{"compound": "cubic Zn4P6N12Te(211) surface", "space_group": "I-43m", "system": "outermost layer a half-occupied layer of N, subsurface 2 P", "method": "r²SCAN", "WF [eV]": 6.09}